Calculated properties

[r2SCAN+rVV10] Si(111), with one OH on each top Si atom, etch step (*Si)3Si(OH) + HF(g) → (*Si)2SiF(OH) + *SiH (HF breaking the Si-Si back bond), 1.15 nm² cell (remark: its k-points omit Γ, so the gap may be too wide): highest occupied orbital energy of the initial slab on the absolute vacuum scale = -4.56 eV, lowest unoccupied level of the slab relative to the vacuum level before reaction = -3.26 eV
[r2SCAN+rVV10] otherwise clean AlN(101̄0), reaction OH* → O* + H* (decomposition of an adsorbed fragment; the group's H moves to a surface N atom that is three or more bonds from its site, and its O atom bonds to a surface Al atom that is two bonds from its site) at two bonded surface atoms (Al-OH and N-H), slab area 1.23 nm² per cell (remark: its k-points omit Γ, so the gap may be too wide): top of the slab's occupied states referenced to vacuum before the step = -6.06 eV, slab LUMO energy relative to vacuum before the reaction step = -2.61 eV
[r2SCAN+rVV10] Ge(100)(2×1) with two H atoms per dimer (one on each Ge), etch step (*Ge)2(*GeH)Ge• + ClF3(g) → (*Ge)2(*GeH)GeF + ClF2(g) (the dangling bond taking F from ClF3), supercell cross-section 1.28 nm² (remark: a structure isn't fully relaxed; its k-points omit Γ, so the gap may be too wide): position of the slab's highest occupied electronic level after the step and loss of any gaseous product (vacuum level set to zero) = -5.22 eV, lowest unoccupied energy level of the slab relative to vacuum after the reaction step and removal of any gaseous product = -3.82 eV
[r2SCAN+rVV10] amorphous Si₃N₄ with NH₂ and NH surface densities of 4.3 and 4.3 nm⁻², etch step (*N)SiF3 + HF(g) + H2O(g) → *NH + H2O(g) + SiF4(g) (HF breaking the last Si-N back bond, with H2O as the proton's relay; once the site has reacted with 2 HF), initial coordination shell of the reacting Si: 3 F at 1.57, 1.58 and 1.59 Å plus 1 N at 1.68 Å, scissile bond 1.68 Å, supercell area 1.16 nm² (remark: one patch of a glass that a learned potential made; one site of one small amorphous model; the reference surface relaxed to a lower form; the surface is metastable, as it has a lower form): highest occupied orbital energy of the initial slab on the absolute vacuum scale = -5.09 eV, lowest unoccupied level of the slab relative to the vacuum level before reaction = -0.94 eV
[r2SCAN+rVV10] SiO₂(101) (α-cristobalite, 4.9 single silanols/nm²), reaction Ge-O-H* + AlMe3 → Ge-O-AlMe2* + CH4 (next cycle's ligand exchange; following O-H* + GeCl4 → O-GeCl3* + HCl and then O-GeCl3* + H2O → O-GeCl2(OH)* + HCl and then O-GeCl2(OH)* + H2O → O-GeCl(OH)2* + HCl and then O-GeCl(OH)2* + H2O → O-Ge(OH)3* + HCl; the grafted Ge is bonded to one O of the surface), slab area 1.63 nm² per cell: top of the slab's occupied states referenced to vacuum before the step = -8.07 eV, slab LUMO energy relative to vacuum before the reaction step = -1.61 eV, transition-state shift in the cell's outward dipole with respect to the surface before the reaction step = -0.20 e Å
[r2SCAN+rVV10] H-covered Si₀.₅Ge₀.₅(100) surface (2×1, 1 H on each dimer atom), etch step (*Ge)(*Si)Si(OH)2 + H2O(g) + H2O(g) → (*Si)Si(OH)3 + *GeH + H2O(g) (H2O breaking the Si-Ge back bond, with a second H2O as the proton's relay; once the site has reacted with 1 H2O), Si site (starting bonds O 1.64, O 1.65, Si 2.36, Ge 2.40 Å) whose 2.40 Å bond is broken, cell area 1.22 nm² (remark: its k-points omit Γ, so the gap may be too wide; one random arrangement of the alloy): highest occupied orbital energy of the initial slab on the absolute vacuum scale = -4.97 eV, lowest unoccupied level of the slab relative to the vacuum level before reaction = -3.26 eV, position of the slab's highest occupied electronic level after the step and loss of any gaseous product (vacuum level set to zero) = -5.16 eV
[r2SCAN+rVV10] hydroxylated α-Al2O3(0001), with 15.3 bridging OH per nm², reaction O-H* + AlMeCl2 → O-AlCl2* + CH4 (first ligand exchange), 1.37 nm² cell: ε_HOMO of the product slab relative to the vacuum level after removal of any volatile product = -6.90 eV, slab LUMO energy relative to vacuum after the reaction step (any gaseous product removed) = -1.67 eV, reaction-induced change in the cell's outward surface dipole, with any gaseous byproduct removed, relative to the surface before the step = -1.15 e Å
[r2SCAN+rVV10] amorphous Si2N2O with 1.7 NH2, 3.4 OH and 3.4 NH per nm², reaction NH2* + N2H4 → NHNH2* + NH3 (surface group's replacement), slab area 1.18 nm² per cell (remark: its edge-sharing tetrahedra may be unusually reactive; one patch of a glass that a learned potential made): ε_HOMO of the product slab relative to the vacuum level after removal of any volatile product = -5.67 eV, slab LUMO energy relative to vacuum after the reaction step (any gaseous product removed) = -1.30 eV, reaction-induced change in the cell's outward surface dipole, with any gaseous byproduct removed, relative to the surface before the step = -0.11 e Å
[r2SCAN+rVV10] (101̄0) surface of GaN with one NH₂ bonded to each outermost gallium atom and one H to each outermost nitrogen atom, etch step *Ga + *NH + HF(g) + HF(g) → *Ga-F + *NH-H + HF(g) (HF splitting its H-F bond over Ga and NH, with a second HF as the proton's relay), supercell cross-section 0.99 nm²: highest occupied orbital energy of the initial slab on the absolute vacuum scale = -5.09 eV, lowest unoccupied level of the slab relative to the vacuum level before reaction = -2.53 eV
[r2SCAN+rVV10] hydroxylated monoclinic HfO2(-111), with 2.3 terminal OH and 2.3 bridging OH per nm², reaction O-GaMe2* + H2O → O-GaMe(OH)* + CH4 (co-reactant's ligand exchange; following O-H* + GaMe3 → O-GaMe2* + CH4; the grafted Ga is bonded to one O and one OH of the surface), 1.31 nm² cell: ε_HOMO of the product slab relative to the vacuum level after removal of any volatile product = -6.57 eV, slab LUMO energy relative to vacuum after the reaction step (any gaseous product removed) = -1.75 eV, reaction-induced change in the cell's outward surface dipole, with any gaseous byproduct removed, relative to the surface before the step = 0.25 e Å